bare Ta(110), ordered monolayer of the sulfonic acid C18H38O3S (R-SO3H → RSO3* + ½ H2, R = octadecyl), 4.35 molecules per nm², 1 per cell by rev-vdW-DF2 (remark: this kind of calculation missed its lab check) → monolayer thickness (from the uncoated surface's top atom to the molecules', not counting H) 21.5 Å
bare (100) face of TiN, C atom (bonded to 3 H and B) of intact adsorbed BMe3, adsorbate coverage of 0.86 per nm² by r²SCAN ΔSCF on r²SCAN+rVV10 geometries (remark: its lab check passed, but had no case like this; the hole is probably overscreened in this small cell) → core-level C 1s binding energy (from the Fermi level, calibrated to one measured line) 284.74 eV
isolated h-BN monolayer, one impact of a neutral 5 eV O atom, θ = 0°, impact point 0.1 Å from the uppermost B atom, impact parameter 0.10 Å to a top-level B and 1.38 Å to a top-level N, T_s = 0 K, depth positive below the highest host atom, negative above by r²SCAN molecular dynamics (remark: the total energy wasn't well conserved; one trajectory, not a mean) → gain in potential energy (at 112.4 fs) 1.99 eV
H-doped anatase TiO₂ (I41/amd) with 1.56% of the O sites substituted (9.1×10²⁰ cm⁻³), neutral dopants on a regular lattice, r2SCAN cell of the dopant-free crystal, SOC off by TASK on r²SCAN geometries (remark: not checked against measurements) → shift of the valence band edge on doping (aligned at the host's cores) -0.052 eV, spectral weight kept by the valence band edge 95 %, share of the valence band edge on H 0.1 %, shift of the conduction band edge on doping (aligned at the host's cores) 0.047 eV, spectral weight kept by the conduction band edge 99 %, share of the conduction band edge on H 0.0 %